Cd4 Cl12 K1 Rb3 (space group No. 229) was studied in MACE-MPA-0 (machine-learned potential), where its volume equals 29.6 Å³/atom.
Al3 Ga1 P1 Sb3 (space group No. 6) was studied in PBEsol, where its polycrystalline longitudinal elastic wave velocity v<sub>l</sub> equals 4.876 km/s, its v<sub>t</sub> (polycrystal) equals 2.720 km/s and its θ<sub>D</sub> from the mean sound velocity equals 301.8 K.
Within LDA, a neutral In vacancy in In2MnFeO6 (space group P-6m2) (30-atom cell) is found to have a DOS within ~0.4 eV of E<sub>F</sub> of 0.290 states/eV per atom, a near-E<sub>F</sub> spin polarization of -7.66 %, a net spin magnetisation per cell of 20.96 μ_B and a largest local spin magnetic moment μ<sub>spin</sub> of 3.235 μ_B.
A substitutional C impurity at the B site in cubic BAs (substituted fraction x = 1/27) was studied in GFN1-xTB (tight binding), where its calculated widest band gap in the vicinity of the Fermi level equals 1.241 eV and its calculated HOMO-LUMO energy gap ΔE<sub>HL</sub> equals 0.000 eV. In experiments on undoped BAs (zincblende, F-43m), the band gap is 1.82 eV.
Fe5 Ti3 (space group No. 229) was studied in PW91, where its DOS within ~0.4 eV of E<sub>F</sub> equals 0.672 states/eV per atom, its near-E<sub>F</sub> spin polarization equals 22.88 % and its largest local spin magnetic moment μ<sub>spin</sub> equals 2.430 μ_B.
Within PBEsol, WMoN2 (space group Imm2) is found to have an a-axis lattice constant of 2.843 Å, a b lattice parameter of 5.694 Å, a c-axis lattice parameter of 4.928 Å, a crystallographic density D<sub>x</sub> of 12.81 g/cm³, a mean NN distance of 2.153 Å and a minimum atomic pair distance r<sub>min</sub> of 2.153 Å.
The (110) surface of fluorite-type SrCl2 (space group Fm-3m) (17.1 Å film) was studied in SevenNet-l3i5+D3(BJ) (machine-learned potential), where its specific surface energy equals 0.39 J m⁻².
Within PBEsol, neutral B in an interstitial position in Ag1 Au2 Pt3 (space group No. 38) (36-atom supercell) is found to have a largest displacement magnitude among host-lattice atoms of 0.123 Å.
C3 Si1 (space group No. 115) was studied in PBEsol, where its compression modulus equals 291 GPa.
The (10-10) face of 2H-SiC (space group No. 186) (13.3 Å thick hydrogen-passivated film) was studied in WC, where its ionization potential (IP) equals 4.89 eV.
Within HSE06, a (001) film of PbF2 (about 8 Å thick, with Sr for the outermost Pb) is found to have an ionization potential (IP) of 7.31 eV.
Within PBE+D3, the (10-10) face of wurtzite AlP (space group No. 186) (13.3 Å thick film) is found to have a conduction band minimum below the vacuum level of 3.93 eV.